[r2SCAN+rVV10] MgAl2GeN4 in Pmn21: net spin moment = 0.0 μB/atom
[r2SCANh] Ca2MoO5 in C2: net spin moment = 0.0 μB/atom
[r2SCAN] monoclinic Cu3AsSe2S2 in C2: net spin moment = 0.0 μB/atom
[r2SCAN] La3Au3Bi4 in I-43d: net spin moment = 0.0 μB/atom